## hexagonal K2Cd (P6/mmm)
LDA results
Debye temperature from elastic wave velocities: 86.24 K